Simulation summary

r2SCAN+SOC predicts that HfAgGa intermetallic in Amm2 has a volume of 17.8 Å³/atom. DFT (PBEsol) predicts that Nb4V2Cu3Au in Amm2 (remark: doubtful: it relaxed to a cell whose proportions differ from the given one's by over 8%) has a volume of 14.9 Å³/atom.